Compound & Symmetry & System & experiment & Theory & Remark & Result \\
\hline
CoNiCuSn2 & #156 & ε_biax = +2% in the (11-20) plane, all other strains zero & - & GGA-PBEsol & - & N(E) within ~0.2 eV of E_F 0.602 states/eV per atom; strain-induced change in total energy 11.55 meV/atom; average in-plane stress (σ_xx + σ_yy)/2 (tensile > 0) 5.677 GPa \\
Pd3B2 & #167 & - & - & GGA-PBEsol & - & N(E) within ~0.2 eV of E_F 0.168 states/eV per atom; Hill-averaged shear modulus G_H 63.82 GPa; VRH Young's modulus 173.1 GPa; elastic stiffness c11 265.5 GPa; elastic stiffness c12 138.5 GPa; elastic stiffness c13 188.3 GPa \\
NbBSe & R-3m & +0.75% uniaxial strain along [1-100] & - & v2-sregTM & - & N(E) within ~0.2 eV of E_F 0.224 states/eV per atom \\
Ti4MoRu3 & #123 & - & - & HSE06 hybrid DFT & - & N(E) within ~0.2 eV of E_F 0.434 states/eV per atom \\
V2WRh & P4/mmm & on the lattice of Ti2WRh & - & OFR2 & - & N(E) within ~0.2 eV of E_F 1.219 states/eV per atom; mean Fermi velocity ⟨v_F⟩ 2.153 10⁵ m/s \\
FeB-type TiSi & - & ε_biax = +1.6% in the (100) plane, all other strains zero & - & SCAN & - & N(E) within ~0.2 eV of E_F 0.287 states/eV per atom; strain-induced change in total energy 8.171 meV/atom; average in-plane stress (σ_xx + σ_yy)/2 (tensile > 0) 5.978 GPa \\
Zr2VC & #187 & constrained to the Zr2TiC lattice & - & HSE06 hybrid DFT & - & N(E) within ~0.2 eV of E_F 0.646 states/eV per atom \\
CuAuGaBO4 & #82 & - & - & PBEsol+D3(BJ) & - & N(E) within ~0.2 eV of E_F 0.633 states/eV per atom \\
LaIrSb2 & #129 & - & - & HSE06 hybrid DFT & - & N(E) within ~0.2 eV of E_F 0.363 states/eV per atom \\
Ag3Zn & Pm-3m & - & - & LDA (VWN) & - & N(E) within ~0.2 eV of E_F 0.274 states/eV per atom; mean Fermi velocity ⟨v_F⟩ 11.63 10⁵ m/s \\
CaPtSiGe2 & I4mm & - & - & HISS & - & N(E) within ~0.2 eV of E_F 0.243 states/eV per atom \\
Mg2Pd3Si & #166 & - & - & SG4 & - & N(E) within ~0.2 eV of E_F 0.207 states/eV per atom \\
Ca2HgNP & P4/mmm & - & - & rVV10 & - & N(E) within ~0.2 eV of E_F 0.280 states/eV per atom \\
Hf4PbGe & #97 & - & - & r2SCAN meta-GGA & - & N(E) within ~0.2 eV of E_F 0.366 states/eV per atom \\
Pt7Cu & #225 & - & - & rev-vdW-DF2 & - & N(E) within ~0.2 eV of E_F 1.241 states/eV per atom \\
CdNbPt2 & #123 & - & - & r2SCAN meta-GGA & - & N(E) within ~0.2 eV of E_F 0.384 states/eV per atom \\
HfFeGa5 & #123 & - & - & GGA-PBEsol & - & N(E) within ~0.2 eV of E_F 0.379 states/eV per atom \\
Ni2Cu2Al & #139 & -2% (001) biaxial strain & - & GGA-PBEsol & - & N(E) within ~0.2 eV of E_F 0.419 states/eV per atom; strain-induced change in total energy 1.862 meV/atom; average in-plane stress (σ_xx + σ_yy)/2 (tensile > 0) -0.665 GPa \\
MnPt & #51 & - & MnPt (tetragonal, P4/mmm): ordered moment 4.3 μB (for Mn, 290 K) & GGA-PBEsol & not the ground state & N(E) within ~0.2 eV of E_F 0.544 states/eV per atom; spin polarisation in the vicinity of the Fermi level -12.12 %; maximum atom-resolved spin moment 3.849 μB \\
SrAg & R-3m & - & - & vdW-DF3-opt2 & - & N(E) within ~0.2 eV of E_F 0.593 states/eV per atom; mean Fermi velocity ⟨v_F⟩ 5.138 10⁵ m/s \\
SrCaCu2 & #38 & - & - & BEEF-vdW & - & N(E) within ~0.2 eV of E_F 0.583 states/eV per atom; mean Fermi velocity ⟨v_F⟩ 5.016 10⁵ m/s \\
BaSrTa2O6 & #123 & +1.2% shear, axes [001] and [110] & - & r²SCAN+rVV10 & - & N(E) within ~0.2 eV of E_F 0.241 states/eV per atom; strain-induced change in total energy 0.380 meV/atom; shear stress 0.782 GPa \\
HfTiAl6 & #187 & - & - & r²SCAN+D3(BJ) & - & N(E) within ~0.2 eV of E_F 0.526 states/eV per atom \\
SrMg2Au & #63 & - & - & GGA-PBEsol & - & N(E) within ~0.2 eV of E_F 0.587 states/eV per atom; Hill-averaged shear modulus G_H 22.02 GPa; VRH Young's modulus 55.74 GPa; ν_H 0.266; isotropic aggregate V_P 3.561 km/s; aggregate shear-wave velocity V_S 2.011 km/s \\
Hf2OS & P63/mmc & - & - & SOGGA & - & N(E) within ~0.2 eV of E_F 0.347 states/eV per atom \\
Ti3STe5 & #156 & - & - & HSE06 hybrid DFT & - & N(E) within ~0.2 eV of E_F 0.272 states/eV per atom \\
FeSi & Pm-3m & +1% biaxial strain in the (110) plane & - & GGA-PBEsol & doubtful: the average over energy may be far from the value at the Fermi level itself, and can even change the other way & N(E) within ~0.2 eV of E_F 0.352 states/eV per atom \\
Zr3SiSe & #63 & +0.8% (001) biaxial strain & - & vdW-DF3-opt1 & - & N(E) within ~0.2 eV of E_F 0.623 states/eV per atom; strain-induced change in total energy 1.370 meV/atom; average in-plane stress (σ_xx + σ_yy)/2 (tensile > 0) 1.264 GPa \\
LiSnP & R-3m & - & - & HSE06 hybrid DFT & - & N(E) within ~0.2 eV of E_F 0.055 states/eV per atom \\
TiHfSb & #139 & - & - & HSE06 hybrid DFT & - & N(E) within ~0.2 eV of E_F 0.702 states/eV per atom; elastic stiffness c11 128.6 GPa; elastic stiffness c12 92.99 GPa; elastic stiffness c13 95.68 GPa; elastic stiffness c33 226.3 GPa; elastic stiffness c44 -8.15 GPa \\
V5Ge & Cmmm & on the lattice of V5Sn & - & DFT-LDA & - & N(E) within ~0.2 eV of E_F 1.036 states/eV per atom \\
Zr2SiPTe2 & #115 & - & - & rev-vdW-DF2 & - & N(E) within ~0.2 eV of E_F 0.248 states/eV per atom; Hill-averaged shear modulus G_H 35.15 GPa; VRH Young's modulus 85.73 GPa; elastic stiffness c11 161.5 GPa; elastic stiffness c12 30.60 GPa; elastic stiffness c13 25.18 GPa \\